| Crystal | Case | Method | Remark | Energy of attraction between the defect and the domain wall (negative if they repel) [eV] | Absolute energy difference between the two domains [eV] |
|---|---|---|---|---|---|
| lanthanum substituted on the hafnium site at the 180° domain wall on (010) in ferroelectric Pca2_1 HfO2 | tetragonal pattern maintained, polar layers aligned, +1% biaxial strain orthogonal to the polar axis, defect charge q = -1, located at (0, 0, 0) of the non-polar parent cell, one defect per 53 Å² of wall | LDA on r2SCAN+rVV10 geometries | not checked against measurements; uncorrected for its images' field, which can attract the wall | 0.271 | 0.000 |
| Y in place of Hf at the 180° domain wall on (010) in polar orthorhombic (Pca21) HfO2 | with the tetragonal pattern reversed and the polar layers in register, which is locally Pbca, at -2% biaxial strain across the polar axis, charge -1, defect at (0, 0, 0) of the non-polar parent's cell, one defect per 52 Å² of wall | PBEsol on r2SCAN+rVV10 geometries | not checked against measurements; uncorrected for its images' field, which can attract the wall | 0.033 | 0.000 |